Calculated properties

When the reaction chd* → cyclo[CH2CHCHCHCHCH]* + H* on Mo(110) precovered with 2.3 (Cp) per nm² (1.75 nm² cell, chd: 1,3-cyclohexadiene) is calculated with harmonic transition-state theory on r2SCAN+rVV10//rev-vdW-DF2 (remark: the same calculation in rev-vdW-DF2 missed its lab check on clean surfaces' barriers; may be too fast, as any rise to the separated fragments isn't counted), the log10(k1/s⁻¹), forward step, T = 200 °C is 12.0, the log10(k1/s⁻¹), forward step, T = 300 °C is 12.3 and the log10(k1/s⁻¹), forward step, T = 400 °C is 12.5.

When the reaction SiHCl3* → SiHCl2* + Cl* on Si-terminated CoSi2(111) precovered with 9.0 Cl per nm² (1.12 nm² cell) is calculated with harmonic transition-state theory on optB88-vdW//rev-vdW-DF2 (remark: the same calculation in rev-vdW-DF2 missed its lab check on clean surfaces' barriers; the surface itself rearranges; the barrier may be too high, as the path starts above the reactants' lowest state; the saddle has no imaginary mode on a rigid slab; may include a further rebuilding of the surface; the saddle is mainly another motion than the bond's breaking), the log10(k1/s⁻¹), forward step, T = 200 °C is -28.2, the log10(k1/s⁻¹), forward step, T = 300 °C is -21.2 and the log10(k1/s⁻¹), forward step, T = 400 °C is -16.3.

We ran harmonic transition-state theory on optB88-vdW//rev-vdW-DF2 on the reaction AlH3(N(CH3)3)* → AlH2(N(CH3)3)* + H* on Ru(0001) precovered with 1.3 hfac per nm² (1.59 nm² cell, hfac: hexafluoroacetylacetonate) (remark: the same calculation in rev-vdW-DF2 missed its lab check on clean surfaces' barriers; it may split as it lands; may be too fast, as any rise to the separated fragments isn't counted) and found that its log10(k1/s⁻¹), forward step, T = 200 °C is 12.8, its log10(k1/s⁻¹), forward step, T = 300 °C is 12.9 and its log10(k1/s⁻¹), forward step, T = 400 °C is 13.0.

When SiH2Cl2(ads) → SiH2Cl(ads) + Cl(ads) on iPr-amd-precovered (1.3 nm⁻²) Ni/Si-terminated NiSi(111) (1.54 nm² cell, iPr-amd: N,N'-diisopropylacetamidinate) is calculated with harmonic transition-state theory on RPBE//rev-vdW-DF2 (remark: the reactant is unbound in this method, so this means little), the log10(k1/s⁻¹), forward step, T = 200 °C is 2.3, the log10(k1/s⁻¹), forward step, T = 300 °C is 3.9 and the log10(k1/s⁻¹), forward step, T = 400 °C is 5.1.

When the reaction Cu(hfac)(cod)* → Cu(cyclo[CH2CH2CHCHCH2CHCHCH])(hfac)* + H* on Al/Cu-terminated θ-CuAl2(101) (cod: 1,5-cyclooctadiene, hfac: hexafluoroacetylacetonate) is calculated with harmonic transition-state theory on RPBE//rev-vdW-DF2 (remark: it probably has a faster way to split; further bonds break past the saddle), the log10(k1/s⁻¹), forward step, T = 200 °C is -0.8, the log10(k1/s⁻¹), forward step, T = 300 °C is 1.6, the log10(k1/s⁻¹), forward step, T = 400 °C is 3.3 and the log10 of the fraction of gas-phase collisions with the surface that lead to reaction at 300 °C is -15.5.

When the reaction Al(N(CH3)2)2(MeCp)* → Al(N(CH3)2)2* + (MeCp)* on Al-terminated D023-ZrAl3(110) is calculated with harmonic transition-state theory on RPBE//rev-vdW-DF2, the log10(k1/s⁻¹), forward step, T = 200 °C is 9.0, the log10(k1/s⁻¹), forward step, T = 300 °C is 9.6, the log10(k1/s⁻¹), forward step, T = 400 °C is 10.1, the log10 of the site-normalized backward rate constant in s⁻¹ at unit coverages, 300 °C is 1.8 and the log10 of the fraction of gas-phase collisions with the surface that lead to reaction at 300 °C is -3.6.

We ran harmonic transition-state theory on RPBE//rev-vdW-DF2 on dissociation of adsorbed O2 into 2 adsorbed O atoms on Rh(100) (remark: it probably has a faster way to split; the saddle is mainly another motion than the bond's breaking) and found that its log10(k1/s⁻¹), forward step, T = 200 °C is 11.7, its log10(k1/s⁻¹), forward step, T = 300 °C is 11.8, its log10(k1/s⁻¹), forward step, T = 400 °C is 11.9, its log10 of the site-normalized backward rate constant in s⁻¹ at unit coverages, 300 °C is -7.2 and its log10 of the fraction of gas-phase collisions with the surface that lead to reaction at 300 °C is 0.0.

We ran harmonic transition-state theory on optB88-vdW//rev-vdW-DF2 on the reaction Mo(C6H6)2* → Mo(cyclo[CCHCHCHCHCH])(C6H6)* + H* on Si-terminated tetragonal MoSi2(112) precovered with 4.8 CH3 per nm² (cell cross-section 1.65 nm^2) (remark: the same calculation in rev-vdW-DF2 missed its lab check on clean surfaces' barriers; the barrier may be too high, as the path starts above the reactants' lowest state; the barrier may be too low, as DFT didn't follow the whole path; DFT didn't follow the whole path; may be too fast, as any rise to the separated fragments isn't counted) and found that its log10(k1/s⁻¹), forward step, T = 200 °C is -2.1, its log10(k1/s⁻¹), forward step, T = 300 °C is 0.4, its log10(k1/s⁻¹), forward step, T = 400 °C is 2.1 and its log10 of the reactive sticking probability at 300 °C, assuming no blocking by the layer is -10.4.